At the PBE+D3(BJ) level, Sn2Ge2SSe7 (space group Cm) shows a minimum first-shell distance around Sn of 2.586 Å and a largest Sn–ligand distance in the first coordination shell of 2.702 Å.
At the PBEsol level, a free-standing 2D crystal of ordered Ge2PBr0.5Cl0.5 shows an a of 3.701 Å, a lattice constant b of 4.428 Å, a mean nearest-neighbour (NN) spacing of 2.462 Å, a vertical distance between the top and bottom atoms of 8.325 Å, a minimum first-shell distance around P of 2.396 Å and a largest P–ligand distance in the first coordination shell of 2.465 Å.
At the LDA level, ordered Mg0.25Cd0.375Zn0.375O (space group P3m1, No. 156) (ε_[0001] = +2.4%, uniaxial) shows a reciprocal of the direction-averaged inverse hole effective mass of 0.614 m_e, an energy relative to the unstrained structure of 2.688 meV/atom and a uniaxial stress σ (positive in tension) of 2.901 GPa.
At the PET-OMat-S (machine-learned potential) level, rhombohedral Sb (at 3 GPa) shows a softest optical mode frequency at q = 0 (negative if unstable) of 102.8 1/cm.
According to PBE, intermetallic Ti3Mn3Sn2 (space group P-6m2, No. 187) (ε_[0001] = +0.5%, uniaxial) (remark: doubtful) has an a of 5.813 Å, a unit-cell parameter c of 4.518 Å, a density of 6.855 g/cm^3, a mean nearest-neighbour (NN) spacing of 2.784 Å, a minimum first-shell distance around Ti of 2.748 Å and a largest Ti–ligand distance in the first coordination shell of 3.064 Å.
At the LDA level, intermetallic CoAl3 (space group P4/mmm, No. 123) shows a theoretical energy band gap of 0.00 eV.
According to PET-MAD-S 1.6 (machine-learned potential), ScGaSb2 (space group R-3m) has a softest optical mode frequency at q = 0 (negative if unstable) of 91.76 1/cm.
At the PET-OMAD-S (machine-learned potential) level, NbSTe (space group R3m) shows an average volume per atom of 21.7 Å^3/atom.
At the RPBE level, the potassium tin sulfide K4SnS4 (space group P-43m, No. 215) ((001)-plane biaxial strain: -0.75%) (remark: doubtful) shows a reciprocal of the direction-averaged inverse hole effective mass of 5.996 m_e.
At the PBE+U level, the sodium cobalt fluoride Na3CoF6 (space group P2_1/c, No. 14) shows a highest spin moment of any atom of 3.270 μ_B.
According to PBE, ordered AlTa0.5Nb0.5O4 (space group Cm, No. 8) has a reciprocal of the direction-averaged inverse hole effective mass of 2.815 m_e.
At the PBE level, MgMnO2 (space group Cm) (on the lattice of MgCoO2) shows a mean nearest-neighbour (NN) spacing of 1.960 Å and a mean distance between the manganese site and the 4 closest atoms of 2.005 Å.
At the PBE level, ZrZn2 (space group Fd-3m) (on the lattice of TaZn2) shows a density of states at the Fermi energy of 1.376 states/eV per atom.
At the PBE level, ordered Ba0.5Sr0.5Pt5 (space group P6/mmm, No. 191) shows a density of states N(E) averaged over approximately EF ± 0.4 eV of 0.743 states/eV per atom.
At the EAM (force field) level, intermetallic Fe2PtPdNi8 (space group Pm, No. 6) (ε_[001] = -4.5%, uniaxial) shows an average volume per atom of 11.4 Å^3/atom.
According to PBE+D3(BJ), the zirconium lead telluride ZrPbTe4 (space group Cmc2_1, No. 36) (lattice fixed to that of ZrGeTe4) has a density of states N(E) averaged over approximately EF ± 0.4 eV of 0.244 states/eV per atom.
According to PBE+D3(BJ), ordered NbReSe3.5Te0.5 (space group Pm, No. 6) ((001)-plane biaxial strain: -3%) has a density of states N(E) averaged over approximately EF ± 0.4 eV of 0.510 states/eV per atom, an energy relative to the unstrained structure of 24.16 meV/atom and a ⟨σ∥⟩ (tension positive) of -6.207 GPa.
At the WC level, the copper cadmium phosphide Cu2Cd3P10 (space group R3m, No. 160) (ε = +1% along [1-100], all other strain components zero) shows a reciprocal of the direction-averaged inverse hole effective mass of 0.308 m_e.
According to PBE, SiSeI2 (space group C2/m, No. 12) (lattice fixed to that of SiSeBr2) has a density of states N(E) averaged over approximately EF ± 0.2 eV of 0.245 states/eV per atom.
At the GFN1-xTB (tight binding) level, SiSn (space group Fm-3m) shows a relative energy vs. the P-3m1 polymorph of -97.80 meV/atom.
At the PBE+D4 level, intermetallic Li3Zn (space group Fm-3m, No. 225) shows a density of states N(E) averaged over approximately EF ± 0.2 eV of 0.455 states/eV per atom, an average vF of 7.530 10⁵ m/s, a Voigt–Reuss–Hill shear modulus of 9.66 GPa, an aggregate Young's modulus Y (VRH) of 25.54 GPa, a C11 of 27.39 GPa and a C12 of 22.25 GPa.
According to LDA, a free-standing 2D crystal of molybdenum sulfide MoS2 has an electron affinity of 4.16 eV.
At the PBEsol level, SnScSbS4 (space group I-4m2, No. 119) shows an average volume per atom of 22.8 Å^3/atom.
According to PET-OMAD-S (machine-learned potential), the indium gallium antimonide In3Ga4Sb7 (space group R3m, No. 160) has a Voigt–Reuss–Hill shear modulus of 22.38 GPa, an aggregate Young's modulus Y (VRH) of 57.36 GPa, a C11 of 77.01 GPa, a C12 of 27.83 GPa, a C13 of 24.60 GPa and a C33 of 85.84 GPa.
At the MACE-MPA-0 (machine-learned potential) level, ordered MoS1.5Te0.5 (space group Ima2, No. 46) (remark: without LO-TO splitting) shows a highest phonon wavenumber at q = 0 (without LO–TO splitting) of 361 1/cm.
According to PET-OMAD-S (machine-learned potential), Mg2AsI (space group R3m, No. 160) ((0001)-plane biaxial strain: -1.5%) (remark: without LO-TO splitting) has a highest phonon wavenumber at q = 0 (without LO–TO splitting) of 346 1/cm.
At the LDA level, PbGe2SeTe2 (space group P3m1, No. 156) shows a theoretical energy band gap of 0.41 eV.
According to PBE+D3(BJ), ZnSnN2 (space group P-6m2) has a formation enthalpy of 0.73 eV atom⁻¹.
At the MACE-MPA-0 (machine-learned potential) level, the tantalum hafnium carbide Ta3HfC2 (space group P6_3/mmc, No. 194) shows a formation enthalpy of -0.48 eV atom⁻¹.
According to rigid-ion Morse (force field), ordered Sn0.25Ge0.5Si0.25O2 (space group Pmmm, No. 47) has a compression modulus of 272 GPa.
At the PBE+D3(BJ) level, the magnesium calcium mercury oxide Mg2CaHgO4 (space group R3m, No. 160) (at 20 GPa) shows an average volume per atom of 10.4 Å^3/atom.
According to MACE-MPA-0 (machine-learned potential), Al3P2As (space group Imm2) has an average volume per atom of 21.5 Å^3/atom.